{"formula": "rhombohedral Cr3N2", "sg": "R-3c", "case": "neutral V_N defect, supercell of 40 atoms", "xc": "MS1", "remark": "doubtful: the average over energy may be far from the value at the Fermi level itself, and can even change the other way", "near-Fermi-level density of states (DOS, window half-width ≈ 0.4 eV) [states/eV per atom]": 0.949}
{"formula": "YAuSi", "sg": "P63/mmc", "case": "neutral Y vacancy, 24-atom cell", "xc": "PBEsol", "near-Fermi-level density of states (DOS, window half-width ≈ 0.4 eV) [states/eV per atom]": 0.515}
{"formula": "ScFe5Ga7", "sg": "Cm", "case": "neutral Fe vacancy (next to 4 Fe and 6 Ga), 26-atom cell, from the pure elements", "xc": "MACE-MPA-0 (machine-learned potential)", "E_form [eV]": 1.47}
{"formula": "MnNi5Zn6", "sg": "Immm", "case": "(001) surface, 16.9 Å film", "xc": "PBEsol", "computed band gap [eV]": 0.00}
{"formula": "RuCuAl4", "sg": "P4/mmm", "xc": "LDA", "remark": "doubtful: it includes the strain energy of another functional's geometry", "formation enthalpy [eV per atom]": -0.25}
{"formula": "SnGe7C2", "sg": "I-4m2", "case": "(100) surface, 7.4 Å film", "xc": "PET-OMAD-S (machine-learned potential)", "E_surf [J/m^2]": 0.76}
{"formula": "ZrS2Br2", "case": "neutral V_Zr defect in a sheet, supercell of 30 atoms", "xc": "HISS", "valence band maximum below the vacuum level [eV]": 6.82}
{"formula": "monoclinic SiGe2N4", "sg": "P21/m", "case": "Ga_Ge defect (site 2 of 2), site fraction 1/8", "xc": "TPSS", "remark": "doubtful", "total magnetization of the cell [Bohr magnetons]": 0.293, "maximum site-projected spin moment [Bohr magnetons]": 0.186}
{"formula": "triclinic LaMo11Ir4", "sg": "P1", "case": "dopant pair: middle", "xc": "r²SCAN+SOC", "remark": "doubtful: the cells may differ in a second way, such as a distortion that only some of them made, so their differences needn't come from the stated change", "near-Fermi-level density of states (DOS, window half-width ≈ 0.4 eV) [states/eV per atom]": 0.941}
{"formula": "hexagonal TbGa2(11-20) surface", "sg": "P6/mmm", "case": "film thickness 8.4 Å", "xc": "PBEsol", "near-Fermi-level density of states (DOS, window half-width ≈ 0.2 eV) [states/eV per atom]": 3.115, "electron spin polarization in an energy window around E_F [%]": -77.47, "maximum site-projected spin moment [Bohr magnetons]": 5.919}
{"formula": "MoN2", "sg": "P-6m2", "xc": "vdW-DF2", "computed maximum gap around the Fermi energy [eV]": 0.864, "computed HOMO-LUMO energy gap ΔE_HL [eV]": 0.864}
{"formula": "orthorhombic Ba4MnCuSi6", "sg": "Fmm2", "xc": "HSE06", "remark": "not the ground state", "near-Fermi-level density of states (DOS, window half-width ≈ 0.4 eV) [states/eV per atom]": 0.325, "electron spin polarization in an energy window around E_F [%]": -25.32, "maximum site-projected spin moment [Bohr magnetons]": 4.357, "mixing energy relative to Ba2CuSi3 and Ba2MnSi3 in the Fmmm structure [meV per atom]": 7.580}
{"formula": "orthorhombic Sr2CdO3", "sg": "Imm2", "case": "Hg_Cd defect, site fraction 1/5", "xc": "r²SCAN", "remark": "doubtful: it includes the strain energy of another functional's geometry", "energy of substitution [eV]": 1.42}
{"formula": "orthorhombic BPSe4", "sg": "P222", "xc": "HSE06+D3", "a [angstrom]": 5.652, "b lattice parameter [angstrom]": 5.657, "c [angstrom]": 9.647}
{"formula": "Zr2NbIn", "case": "film with its surfaces parallel to the (110) planes, around 12 angstroms thick, outermost indium swapped out for tin", "xc": "r²SCAN", "WF [eV]": 4.32}
{"formula": "tetragonal Ta2MoRh9", "sg": "P4/mmm", "case": "neutral Mo_Ta defect, 48-atom supercell, referenced to the pure elements", "xc": "PBEsol", "E_form [eV]": 1.68}